DFT results

At the DFT-r2SCAN level, the (100) surface of NdPtAl3 in I4mm shows a work function of 4.13 eV.

According to DFT-r2SCAN, HfZr₅C₄(11-2) in C2/m, No. 12 has a work function of 3.38 eV.

According to DFT-r2SCAN, Ti₄PdZn(110) in P4/mmm, No. 123 has a work function of 4.26 eV.

At the r2SCAN+rVV10 level, Ti₃CuO(010) in Cmcm, No. 63 shows a work function of 3.88 eV.

At the DFT-PBEsol level, Hf₄TaN₄(310) in I4/m, No. 87 shows a work function of 2.84 eV.

According to DFT-r2SCAN, Pd₅AuIn₃(21-30) in P6₃/mcm, No. 193 has a work function of 4.50 eV.

At the DFT-r2SCAN level, ZrAsSe(010) in Immm, No. 71 shows a work function of 5.02 eV.

At the r2SCAN+rVV10 level, L12 NbZn₃(221) shows a work function of 4.12 eV.

According to DFT-r2SCAN, Th₃RuTe₂(021) in C2/m, No. 12 has a work function of 3.43 eV.

At the DFT-r2SCAN level, Fe₅CoGa₂(010) in Pbam, No. 55 shows a work function of 4.31 eV.

According to DFT-r2SCAN, Hf₂ZrAs(112) in Cmcm, No. 63 has a work function of 3.86 eV.

According to DFT (LDA), Ti₃Ru(013) in Immm, No. 71 has a work function of 3.95 eV.

According to DFT (LDA), SrPd₅(11-21) in P6/mmm, No. 191 has a work function of 4.63 eV.

At the r2SCAN+rVV10 level, Lu₆Al₂C(331) in Fm-3m, No. 225 shows a work function of 3.66 eV.

According to DFT-r2SCAN, Sr₃Pd₄Sb₄(103) in Immm, No. 71 has a work function of 3.33 eV.

According to DFT-r2SCAN, Nb₂O₃(31-1) in C2/c, No. 15 has a work function of 4.05 eV.

At the DFT-r2SCAN level, MnNi₄Zn₃(01-15) in R-3m, No. 166 shows a work function of 4.34 eV.

At the DFT-r2SCAN level, Pd₃Se₄(311) in Fd-3m, No. 227 shows a work function of 5.44 eV.

According to DFT-r2SCAN, Zr₂Cu₂Si₃(112) in Cmcm, No. 63 has a work function of 4.29 eV.

According to DFT-r2SCAN, LaNi₂Al₃(20-21) in P6/mmm, No. 191 (spin-paired calculation) has a work function of 3.63 eV.

At the DFT-r2SCAN level, the (110) surface of MoPt2 in Immm shows a work function of 5.24 eV.

At the DFT-r2SCAN level, ReOs₃(0001) in P6₃/mmc, No. 194 shows a work function of 5.13 eV.

At the DFT-r2SCAN level, Zr₅BBi₃(10-10) in P6₃/mcm, No. 193 shows a work function of 3.95 eV.

According to DFT-r2SCAN, La₄B₂N₅(11-1) in C2/m, No. 12 has a work function of 2.28 eV.